DFT results

formula  symmetry  system  functional  result
LiAlS2  #166  -  r²SCAN+rVV10  formation energy -1.42 eV/atom
Ba2AlSbS2  #62  -  HSE06  volume 30.7 Å³/atom
SbSI  #164  -  r²SCAN+D4  bulk modulus 23 GPa
Se3O4  #148  -  r2SCAN  formation energy -0.53 eV/atom
Ac2AsN  P21/m  -  r2SCAN  magnetic moment 0.00 μB/atom
ZrWGe4  P6422  (10-13) surface  r2SCAN  surface energy 1.27 J/m2
Na2BaCuGaSi3  #31  temperature: 300, carriers: electrons, doping: 19  r²SCAN's bands with HSE06's correction to the gap (with spin-orbit coupling)  calculated band gap with spin-orbit coupling 0.76 eV
Sr2SnO4  #64  -  r²SCANh  volume 14.7 Å³/atom